DFT results

YPSe2S2 (space group P-1)
functional: r2SCAN+rVV10
formation energy: -1.10 eV/atom

GaP, O on the P site (OP)
functional: HSE
net spin moment (charge +1): 0 μB
net spin moment (charge 0): 1 μB
net spin moment (charge -1): 0 μB

Ho3PON4 (space group I4/mcm), (100) surface, outermost layer Ho, subsurface 2 N
functional: r²SCAN
remark: The ionisation energy lies outside the usual range, so it may be wrong; 4f levels left out
computed gap at face: 0.00 eV

La2YHfAs4 (space group P2/m), (001) surface, ending in half a plane of La over 2 As
functional: r2SCAN+rVV10
tensile surface stress averaged over directions: 0.8 N/m

PrBO3 (space group Pnma), Cl on the O site (ClO), multiplicity 4, Wyckoff letter c, fractional position 0.1, 0.25, 0.57
functional: r2SCAN with HSE06 band edges
zero phonon line (hole capture at charge -1): 3.97 eV
relaxation energy (hole capture at charge -1): 1.83 eV
mean phonon energy (hole capture at charge -1): 96 meV
lower bound on the Huang Rhys factor (hole capture at charge -1): 19.0
classical barrier to nonradiative capture (hole capture at charge -1): 0.63 eV
emission peak if radiative (hole capture at charge -1): 2.14 eV

CuAl (space group Pmma), (001) surface, outermost layer Cu, subsurface Al
functional: r²SCAN
work function: 4.35 eV

KInBr3 (space group P-3), H interstitial defect (H_i)
functional: DD-RSH-CAM
remark: further charges may be stable
transition level above valence band (+1/-1): 3.15 eV
transition level below conduction band (+1/-1): 1.52 eV

Sr2Hf3O8 (space group C2/m), Hf on the Sr site (HfSr), growth conditions giving the lowest defect formation energy
functional: r2SCAN with HSE06 band edges
remark: further charges may be stable
formation energy with Fermi level in mid gap: -1.54 eV

SrSF (space group Cmce), O on the F site (OF), growth conditions giving the lowest defect formation energy
functional: r2SCAN with HSE06 band edges
remark: further charges may be stable
formation energy with Fermi level at valence band top (charge -1): 1.34 eV

Li3TlTiS4 (space group P-43m), Ti vacancy, in the growth that favours it most
functional: r2SCAN+rVV10 with HSE06 band edges
remark: further charges may be stable
formation energy with Fermi level in mid gap: 1.57 eV

InTa(PO4)2(SO4) (space group Cc), vacancy on the O sublattice (VO), Wyckoff site 4a, (x, y, z) = (0.44, 0.45, 0.36), atomic chemical potentials minimizing the defect formation energy
functional: r2SCAN with HSE06 band edges
remark: further charges may be stable
formation energy with Fermi level at valence band top (charge +2): -3.71 eV
formation energy with Fermi level at valence band top (charge +1): 0.17 eV
formation energy with Fermi level at valence band top (charge 0): 2.32 eV

LaTi0.875Sc0.125O3 (space group Pnma), random solid solution
functional: r2SCAN+U
volume: 12.7 Å³/atom

Sr5Zr3F22 (space group P21212), (001) surface, ending in Sr over Sr and 2 F
functional: r²SCAN
computed gap at face: 6.26 eV

Fe5CoGe6 (space group P2/m), (100) surface, ending in half a plane of Fe over FeGe3
functional: r²SCAN
surface energy: 1.49 J/m2

ordered Mg0.5Zn0.5Te (space group I-42d), Al on the Mg site (AlMg), growth conditions giving the lowest defect formation energy
functional: r2SCAN+rVV10 with HSE06 band edges
formation energy with Fermi level at valence band top (charge +1): -1.16 eV
formation energy with Fermi level at valence band top (charge -1): 3.69 eV

wurtzite AlN (space group P63mc), Ga on Al's site next to Sc on Al's site
functional: r²SCAN
lowest energy found relative to the nearest pair (charge 0, 4.37 Å apart): -0.01 eV

GdIr2 (space group Fd-3m), (111) surface, ending in half a plane of Ir over Gd
functional: r²SCAN
work function: 3.22 eV

Dy3GaS6 (space group Cmc2_1), (110) surface, outermost layer S, subsurface Dy
functional: r²SCAN
outer atoms move out from slab middle (S): -0.05 Å

sinoite (Si2N2O), N-F pair (NO–FO)
functional: HSE
remark: the host may rearrange around F_O(0)
binding energy (positive if they attract) (between neutral defects): 3.07 eV

La2Si2O7 (space group C2/m), N on the O site (NO), multiplicity 2, Wyckoff letter c, fractional position 0, 0, 0.5
functional: HSE
transition level above valence band (+1/0): 1.19 eV
transition level below conduction band (+1/0): 5.04 eV
transition level above valence band (0/-1): 2.41 eV
transition level below conduction band (0/-1): 3.82 eV

Rh2GeSb (space group Pmc2_1), (110) surface, outermost layer GeSb, subsurface Rh
functional: r²SCAN
work function: 4.77 eV

rocksalt SrS, vacancy on the Sr sublattice (VSr), growth conditions giving the lowest defect formation energy
functional: r2SCAN+rVV10 with HSE06 band edges
formation energy with Fermi level at valence band top (charge +4): 2.31 eV
formation energy with Fermi level at valence band top (charge +3): 2.19 eV
formation energy with Fermi level at valence band top (charge +2): 2.00 eV
formation energy with Fermi level at valence band top (charge +1): 2.91 eV
formation energy with Fermi level at valence band top (charge 0): 3.70 eV
formation energy with Fermi level at valence band top (charge -1): 3.84 eV

Ca2PdO4 (space group Pbam), vacancy on the O sublattice (VO), 4g (0.21, 0.05, 0)
functional: DD-RSH-CAM
remark: further charges may be stable
transition level above valence band (+1/0): 1.51 eV
transition level below conduction band (+1/0): 2.00 eV
transition level above valence band (0/-1): 1.73 eV
transition level below conduction band (0/-1): 1.78 eV
transition level above valence band (-1/-2): 2.71 eV
transition level below conduction band (-1/-2): 0.81 eV

rock-salt YN (space group Fm-3m)
functional: r²SCAN
nearest neighbours (Y–N): 2.45 Å

ordered Ba0.5Ca0.5Te2 (space group P4/nbm), As on the Te site (AsTe)
functional: HSE
transition level above valence band (0/-1): 0.03 eV
transition level below conduction band (0/-1): 0.82 eV

SrAgP (space group P6_3/mmc), vacancy on the Ag sublattice (VAg)
functional: r2SCAN with HSE06 band edges
transition level above valence band (0/-1): 0.01 eV
transition level below conduction band (0/-1): 0.88 eV

GaAs, Mg on the Ga site (MgGa), growth conditions giving the lowest defect formation energy
functional: r2SCAN with HSE06 band edges
formation energy with Fermi level in mid gap: 0.39 eV

Ti3VN4 (space group Cmmm), neutral vacancy on the N sublattice (v_N), Wyckoff position 4h (0.25, 0, 0.5), in the N-rich limit
functional: r²SCAN
unrelaxed formation energy: 3.12 eV
change of net moment: 0.0 μB

Ni2B (space group I4/mcm), isolated P solute atom
functional: r²SCAN
remark: it replaces B
heat of solution at saturation: 0.84 eV
change of volume: 6.6 Å³ per solute atom

BiInS3 (space group P2_1/m), (001) surface, outermost layer S, subsurface Bi, from the bulk band edges
functional: r2SCAN+rVV10
ionization energy: 6.23 eV

β-NaFeO2-type ZnGeN2, Li on the Zn site (LiZn), μ_i fixed by the host's decomposition phases
functional: r2SCAN with HSE06 band edges
remark: further charges may be stable
formation energy with Fermi level at valence band top (charge 0): 2.23 eV
formation energy with Fermi level at valence band top (charge -1): 2.66 eV

MgSn2O5 (space group Cmcm), Mg on the Sn site (MgSn)
functional: r2SCAN with HSE06 band edges
remark: further charges may be stable
unpaired electrons (charge 0): 0.00
unpaired electrons (charge -1): 1
unpaired electrons (charge -2): 0.00